Simulation summary

* Sr3Zn3BiAs2H3 [No. 146], at 10 GPa: PET-OMat-S (machine-learned potential) (remark: without LO-TO splitting) highest phonon wavenumber at q = 0 (without LO–TO splitting) 1276 cm-1
* Sr4PbTeSe4 [No. 87]: SevenNet-l3i5 (machine-learned potential) bulk modulus B_0 37 GPa
* ZrTa2C3 [No. 71]: SevenNet-0 (machine-learned potential) average volume per atom 11.8 Å³ per atom
* Tl4AsBi3 [No. 215]: OFR2 formation energy from the elements 0.19 eV atom⁻¹